DFT results

Q: What does PBEsol ΔSCF on r2SCAN+rVV10 geometries give for a surface Ge atom (bonded to 3 Ge, and to Si of the adsorbate; 0.4 Å below the adsorbate-free surface's top heavy atom; one of 2 alike) beside reacted Si2H6 (split into 2 × SiH3 (on Ge)) on clean Ge(100)-p(2×2) surface with asymmetric dimers (adsorbed at an areal density of 0.78/nm²) (remark: its lab check passed, but had no case like this; a 3p hole stands in for the 3d one; other products may be lower)?
A: The Ge 3d5/2 XPS peak position on a binding-energy scale zeroed at the adsorbate-free surface's vacuum level and calibrated with one measured line is 33.71 eV and the XPS chemical shift of Ge 3d5/2 from the substrate component is -0.11 eV.

Q: What does PBEsol ΔSCF on r2SCAN+rVV10 geometries give for a Ge atom (bonded to 4 H) of intact adsorbed GeH4 on Mo(110) surface with a 1/2 ML (2×1) oxygen overlayer in threefold sites (adsorbed at an areal density of 0.89/nm²) (remark: its lab check passed, but had no case like this; a 3p hole stands in for the 3d one; at best metastable, as a reacted form is lower)?
A: The Ge 3d5/2 core-level binding energy relative to E$_F$ (calibrated against one experimental peak) is 30.11 eV.